First-principles data

Q: What does r2SCAN give for Mo3RuCo2Si3(11-20) (P3m1) (7.9 Å slab)?
A: The density of states within about 0.2 eV of the Fermi energy is 0.535 states/eV per atom.

Task: estimate the r2SCAN result for MnCo3Ga2 (Cmmm).
Answer: density of states within about 0.2 eV of the Fermi energy 0.589 states/eV per atom, DOS spin polarization near E_F 4.79 % and maximum spin magnetic moment on a single atom 3.364 μB

Q: What does PBEsol give for Mg6Ga2N(111) (Fm-3m) (19.8 Å slab)?
A: The density of states within about 0.2 eV of the Fermi energy is 0.401 states/eV per atom.

Q: What does BEEF-vdW give for Nb2Ru3Al (P4/mmm)?
A: The density of states within about 0.2 eV of the Fermi energy is 0.871 states/eV per atom.

Q: What does HSE03 give for PtAu5(010) (Cmmm) (6.0 Å slab)?
A: The density of states within about 0.2 eV of the Fermi energy is 0.234 states/eV per atom.

Task: estimate the r2SCAN+rVV10 result for Rh3Sn4 (R-3m).
Answer: density of states within about 0.2 eV of the Fermi energy 0.406 states/eV per atom

Q: What does PBEsol give for BaZnAlSi2 (I-4m2)?
A: The density of states within about 0.2 eV of the Fermi energy is 0.422 states/eV per atom, the polycrystalline shear modulus in the Voigt-Reuss-Hill approximation is 30.37 GPa, the Young's modulus E in the Hill approximation is 79.17 GPa, the second-order elastic constant C11 is 99.37 GPa, the second-order elastic constant C12 is 39.14 GPa and the second-order elastic constant C13 is 61.62 GPa.

Q: What does N12 give for the (110) surface of Sn2SSe2Te (Imm2) (10.9 Å film)?
A: The density of states within about 0.2 eV of the Fermi energy is 0.301 states/eV per atom.

Q: What does r2SCAN+rVV10 give for Zr2CoNi(100) (P2_1/m) (9.8 Å slab)?
A: The density of states within about 0.2 eV of the Fermi energy is 0.845 states/eV per atom.

Task: estimate the PBEsol result for V4AuCuC2(11-20) (P-6m2) (7.2 Å slab).
Answer: density of states within about 0.2 eV of the Fermi energy 0.981 states/eV per atom

Task: estimate the r2SCAN result for KRuO3(10-11) (R-3m) (4.5 Å slab).
Answer: density of states within about 0.2 eV of the Fermi energy 0.769 states/eV per atom

Task: estimate the r2SCAN result for CaRhBi(010) (Pnma) (4.7 Å slab).
Answer: density of states within about 0.2 eV of the Fermi energy 0.483 states/eV per atom

Q: What does r2SCAN give for the (100) surface of CrIr (Pmma) (10.4 Å film)?
A: The density of states within about 0.2 eV of the Fermi energy is 1.007 states/eV per atom.

Task: estimate the r2SCAN result for the (110) surface of Mg3ZrPt2 (Pmc21) (3.7 Å film).
Answer: density of states within about 0.2 eV of the Fermi energy 0.491 states/eV per atom

Task: estimate the r2SCAN+D3(BJ)-ATM+SOC result for Sr4SnP(101) (P4/mmm) (13.1 Å slab).
Answer: density of states within about 0.2 eV of the Fermi energy 0.537 states/eV per atom

Task: estimate the rev-vdW-DF2 result for Ta2WGe6 (C222).
Answer: density of states within about 0.2 eV of the Fermi energy 0.296 states/eV per atom